Simulation summary

| crystal | space group | system | theory | remark | result |
|---|---|---|---|---|---|
| Cl₆Pb₂Pd (001) | P2₁/c | 12.1 Å slab | HSE06 | - | conduction band minimum below the vacuum level 4.3 eV |
| Ga6AlP3As4 | Cm | Cd substituting for Ga (site 3 of 6), 1 in 18 | AM05 | doubtful: it includes the strain energy of another functional's geometry | substitution energy 1.3 eV |
| TiMo | Pmmn | (100) surface, 4.4 Å film | PBEsol | - | average DOS within approximately ±0.2 eV of the Fermi level 1.500 states/eV per atom |
| Cu₃Ge₄PtSr₂ | C222 | aluminum atom occupying a germanium lattice site (AlGe) (site 3 of 3), 1 of 12 replaced | r2SCAN | - | substitution energy 0.1 eV |
| Al4PAsSb2 | P3m1 | In substituting for Al (next to 1 As and 3 Sb), 1 in 36 | HSE06 | - | theoretical largest eigenvalue gap in the neighborhood of the Fermi level 0.995 eV; theoretical HOMO-LUMO gap 0.995 eV |
| InSnBr3 | R-3 | - | HSE12s | - | theoretical E_g^dir 2.514 eV |
| Ba2Au3Zn4Al | P-4m2 | - | HSE12 | - | average DOS within approximately ±0.4 eV of the Fermi level 0.400 states/eV per atom |
| La3Rh9B2Ge | P-3m1 | - | SCAN | - | average DOS within approximately ±0.4 eV of the Fermi level 0.538 states/eV per atom |
| Hf2CN | P4/nmm | - | r2SCAN+SOC | doubtful: it includes the strain energy of another functional's geometry | ΔE_f -1.6 eV/atom |
| Ru₂V₃W | - | thin film exposing the (010) face, roughly 13 Å in thickness, corresponding to a {110} face of the cubic parent | HSE06 | - | theoretical band-gap energy 0.0 eV |
| AgAl₆CuNi₂ (112̄0) | P3m1 | 6.2 Å slab | r2SCAN | - | surface energy per unit area 1.4 J m-2 |
| CuFe2S3 | Pnma | (010) surface, 4.8 Å film | HISS | - | ionization potential 5.8 eV |
| Pd₈Rh (110) | I4/mmm | 5.8 Å slab | SevenNet-l3i5 (machine-learned potential) | - | surface energy per unit area 1.1 J m-2 |
| IrNi₅Pt₄ (110) | P4/mmm | 7.6 Å slab | r2SCAN | - | theoretical band-gap energy 0.0 eV |
| AuScSn (101̄0) | P6₃mc | 3.9 Å slab | AM05 | - | average DOS within approximately ±0.2 eV of the Fermi level 1.062 states/eV per atom |
| Nb₈Rh (110) | I4/mmm | 13.7 Å slab | r2SCAN | - | surface energy per unit area 2.5 J m-2 |
| CV₂ | P3̄m1 | gold atom occupying a vanadium lattice site (Au_V), 1 of 18 replaced | PBEsol | - | average DOS within approximately ±0.4 eV of the Fermi level 0.590 states/eV per atom |
| V2Pd2C | R-3m | (10-11) surface, 9.8 Å film | HSE06 | - | average DOS within approximately ±0.2 eV of the Fermi level 0.560 states/eV per atom |
| CdGa4Bi4S | Cm | - | HSE06 | - | theoretical largest eigenvalue gap in the neighborhood of the Fermi level 0.242 eV; theoretical HOMO-LUMO gap 0.242 eV |
| InGaO2 | R-3m | (11-20) surface, 9.0 Å film | r2SCAN | doubtful: the gap is so narrow that the bands may be crossed or inverted | theoretical band-gap energy 0.1 eV |
| Ru₅Sc₆Sn | C2/m | - | MS1 | - | average DOS within approximately ±0.4 eV of the Fermi level 0.411 states/eV per atom |
| InPt₂Y (010) | P2₁/m | 4.4 Å slab | HSE06 | doubtful: it includes the strain energy of another functional's geometry | surface energy per unit area 1.1 J m-2 |
| CdHgSe₃Zn (010) | Cm | 8.4 Å slab | r2SCAN+SOC | doubtful: it includes the strain energy of another functional's geometry | surface energy per unit area 0.3 J m-2 |
| Cu₇NiZn₄ | P1̄ | neutral zinc vacancy (VZn) (site 2 of 2), 24-atom supercell, elemental reference states | LDA | doubtful: it includes the strain energy of another functional's geometry | formation energy 1.6 eV |
| Al₂Ti₃W₃ (101̄0) | R32 | 8.2 Å slab | optB88-vdW | doubtful: it includes the strain energy of another functional's geometry | surface energy per unit area 2.3 J m-2 |
| Bi₂NaO₆Ta | R3 | tungsten atom occupying a tantalum lattice site (WTa), 1 of 4 replaced | r2SCAN+D3(BJ) | doubtful: differences from other cells or methods may come from unequal k-meshes, smearings or other settings | largest local magnetic moment (spin contribution) 0.437 μ_B |
| rhombohedral FHoO (0001) | - | 6.3 Å slab | PBEsol+U | - | largest local magnetic moment (spin contribution) 3.855 μ_B |
| As₅Ga₆InP₂ | Cm | neutral arsenic-on-gallium antisite (AsGa) (site 1 of 6), 28-atom supercell, elemental reference states | LDA | doubtful: it includes the strain energy of another functional's geometry | formation energy 2.1 eV |
| CsCl-type TcV (110) | - | 4.2 Å slab | r2SCAN | - | surface energy per unit area 3.1 J m-2 |
| Ag₂LaZn | R3̄m | neutral silver-on-zinc antisite (AgZn), 32-atom supercell, elemental reference states | vdW-DF3-opt1 | doubtful: it includes the strain energy of another functional's geometry | formation energy 0.1 eV |
| AsN₂SZr₄ (112̄0) | P6̄m2 | 5.1 Å slab | HSE06 | - | work function Φ 3.5 eV |
| TiAuAl | Cmcm | - | r2SCAN+D3(BJ)+SOC | doubtful: the average over energy may be far from the value at the Fermi level itself, and can even change the other way | average DOS within approximately ±0.4 eV of the Fermi level 0.748 states/eV per atom |